First-principles data

Within DFT-PBEsol, a neutral aluminum vacancy (V_Al) in AlTlNi₆N₂ (space group P4/mmm) (40-atom supercell) is found to have a mean outward displacement of first-shell atoms from the defect site of 0.096 angstrom and a maximum host-atom displacement of 0.112 angstrom.

Within PBE+D3(BJ), a neutral tellurium vacancy (V_Te) (next to 3 In) in InSbSeTe₂ (space group R3m) (35-atom supercell) is found to have a mean outward displacement of first-shell atoms from the defect site of 0.282 angstrom and a maximum host-atom displacement of 0.286 angstrom.

A neutral oxygen vacancy (V_O) in IrO₂ (space group P4₂/mnm) (24-atom supercell) was studied in DFT-PBEsol, where its mean outward displacement of first-shell atoms from the defect site equals -0.128 angstrom and its maximum host-atom displacement equals 0.200 angstrom.

A neutral aluminum vacancy (V_Al) (site 2 of 3) in ordered AuAl₁.₂₅Ga₀.₇₅ (space group P-43m) (24-atom supercell) was studied in DFT-PBE, where its mean outward displacement of first-shell atoms from the defect site equals 0.054 angstrom and its maximum host-atom displacement equals 0.060 angstrom.

Within DFT-PBE, a neutral indium vacancy (V_In) in InSb (space group P3m1) (36-atom supercell) is found to have a mean outward displacement of first-shell atoms from the defect site of -0.350 angstrom and a maximum host-atom displacement of 0.456 angstrom.

A neutral germanium vacancy (V_Ge) (site 1 of 5) in ordered Sn₀.₅Ge₂.₅N₄ (space group Pm) (28-atom supercell) was studied in DFT-PBEsol, where its mean outward displacement of first-shell atoms from the defect site equals -0.091 angstrom and its maximum host-atom displacement equals 0.243 angstrom.

A neutral magnesium vacancy (V_Mg) (site 2 of 2) in ordered Mg₀.₆Zn₀.₄O (space group R-3m) (40-atom supercell) was studied in DFT-PBEsol, where its mean outward displacement of first-shell atoms from the defect site equals 0.132 angstrom and its maximum host-atom displacement equals 0.161 angstrom.

Within DFT-PBEsol, a neutral O vacancy (site 3 of 5) in SiO2 (space group C2) (24-atom cell) is found to have a mean outward displacement of first-shell atoms from the defect site of -0.213 angstrom and a maximum host-atom displacement of 0.399 angstrom.

Within DFT (r2SCAN), a neutral cadmium antisite on the zinc site (Cd_Zn) (site 1 of 2) in Zn₂CdTe₃ (space group P3m1) (24-atom supercell) is found to have a mean outward displacement of first-shell atoms from the defect site of 0.130 angstrom and a maximum host-atom displacement of 0.183 angstrom.

A neutral nitrogen vacancy (V_N) (next to 6 Hf) in ordered Hf₀.₈Ti₀.₂N (space group C2/m) (30-atom supercell) was studied in DFT-PBEsol, where its mean outward displacement of first-shell atoms from the defect site equals 0.035 angstrom and its maximum host-atom displacement equals 0.042 angstrom.

A neutral titanium vacancy (V_Ti) in ordered Hf₀.₅Ti₀.₅B (space group P2₁/m) (32-atom supercell) was studied in DFT-PBE, where its mean outward displacement of first-shell atoms from the defect site equals 0.059 angstrom and its maximum host-atom displacement equals 0.102 angstrom.

A neutral selenium vacancy (V_Se) in SnPbSe₂ (space group R-3m) (28-atom supercell) was studied in DFT-PBEsol, where its mean outward displacement of first-shell atoms from the defect site equals -0.091 angstrom and its maximum host-atom displacement equals 0.144 angstrom.